Calculated properties

When C4H20B4F2N2O6 [P-1, No. 2] (at a pressure of 3 GPa) is calculated with HSE06+D3(BJ), the bulk modulus is 28 GPa.
We ran MACE-MPA-0 (machine-learned potential) on Cs2YbBrCl3 [Cmcm, No. 63] and found that its transverse speed of sound in a polycrystal is 1.580 km/s and its elastic Debye temperature is 155.2 K.
When Au7AgCuSn3 [Imm2, No. 44] is calculated with PET-OMat-S (machine-learned potential), the formation energy is 0.0 eV/atom.
When K2MnFCl4 [P4/mmm, No. 123] is calculated with DFT (PBEsol), the reflectance at 589 nm is 11.00 %, the refractive index at 589 nm is 1.978, the extinction coefficient at 589 nm is 0.148, the refractive index at 193 nm is 1.790 and the extinction coefficient at 193 nm is 0.194.
When VWZn [P3m1, No. 156] ((11-20) in-plane biaxial strain of +1%) is calculated with BEEF-vdW, the density of states within about 0.2 eV of the Fermi level is 0.852 states/eV per atom, the mean Fermi velocity is 2.786 10⁵ m/s, the energy relative to the unstrained cell is 3.172 meV/atom and the mean in-plane stress, positive in tension is 3.296 GPa.
We ran OFR2 on TiCl2 [Fmm2, No. 42] ((010) in-plane biaxial strain of +0.5%) and found that its calculated band gap is 0.9 eV.
We ran DFT-LDA on CrIr7 [Fm-3m, No. 225] ((111) in-plane biaxial strain of -1.5%) (remark: doubtful) and found that its magnetocrystalline anisotropy (positive for an easy axis) is 0.009 meV/atom.
We ran DD-r2SCANH on C28H20N2O2S2 [P2_1/c, No. 14] (at a pressure of 2 GPa) and found that its calculated band gap is 2.3 eV.